Simulation summary

## gas-phase dissociation TiF2(NMe2) → TiF(NMe2) + F
ωB97M-V//ωB97X-D3(BJ) results
remark: not checked against measurements
bond dissociation energy at 0 K: 6.53 eV

## NiCl(NH2) → Ni(NH2) + Cl (gas phase)
r2SCAN-D4//ωB97X-D3(BJ) results
remark: not checked against measurements
bond dissociation energy at 0 K: 4.43 eV

## the gas-phase dissociation AlH(NH2) → AlH + NH2
B2GP-PLYP-D3(BJ)//ωB97X-D3(BJ) results
remark: not checked against measurements
bond dissociation energy at 0 K: 3.10 eV

## GeFI2 → GeI2 + F (gas phase)
PBE0-D3(BJ)//ωB97X-D3(BJ) results
remark: not checked against measurements
bond dissociation energy at 0 K: 3.40 eV

## the gas-phase dissociation SiHF2I → SiHFI + F
CCSD(T)//ωB97X-D3(BJ) results
remark: not checked against measurements
bond dissociation energy at 0 K: 6.71 eV

## the gas-phase dissociation Si(OH)2(OEt)2 → Si(OH)(OEt)2 + OH
r2SCAN-D4//ωB97X-D3(BJ) results
remark: not checked against measurements
bond dissociation energy at 0 K: 5.62 eV

## loss of OH from MgCl(OH) to give MgCl in the gas phase
r2SCAN-D4//ωB97X-D3(BJ) results
remark: not checked against measurements
bond dissociation energy at 0 K: 4.44 eV

## ScI2(OH) → ScI(OH) + I (gas phase)
CCSD(T)//ωB97X-D3(BJ) results
remark: not checked against measurements
bond dissociation energy at 0 K: 3.81 eV

## the gas-phase dissociation SiMe(vinyl) → Si(vinyl) + CH3
ωB97M-V//ωB97X-D3(BJ) results
remark: not checked against measurements
bond dissociation energy at 0 K: 3.21 eV

## CHF2CN → CHFCN + F (gas phase), parent molecule: difluoroacetonitrile
ωB97M-V//ωB97X-D3(BJ) results
remark: not checked against measurements
bond dissociation energy at 0 K: 4.54 eV

## gas-phase dissociation HfMe → Hf + CH3
ωB97M-V//ωB97X-D3(BJ) results
remark: not checked against measurements; an atom's spin-orbit lowering may be too small
bond dissociation energy at 0 K: 2.97 eV

## loss of OH from SnH2(OH) to give SnH2 in the gas phase
ωB97M-V//ωB97X-D3(BJ) results
remark: not checked against measurements
bond dissociation energy at 0 K: 2.72 eV

## ZrOCl2 → ZrOCl + Cl (gas phase)
CCSD(T)//ωB97X-D3(BJ) results
remark: not checked against measurements
bond dissociation energy at 0 K: 5.07 eV

## gas-phase dissociation GaMe(OtBu) → GaMe + OtBu
ωB97M-V//ωB97X-D3(BJ) results
remark: not checked against measurements
bond dissociation energy at 0 K: 2.31 eV

## gas-phase dissociation AcOtBu → (CH3)3COCO + CH3, parent molecule: tert-butyl acetate
ωB97M-V//ωB97X-D3(BJ) results
remark: not checked against measurements
bond dissociation energy at 0 K: 3.97 eV

## loss of CO from Ir(CO)(N2) to give Ir(N2) in the gas phase
r2SCAN-D4//ωB97X-D3(BJ) results
remark: not checked against measurements
bond dissociation energy at 0 K: 3.12 eV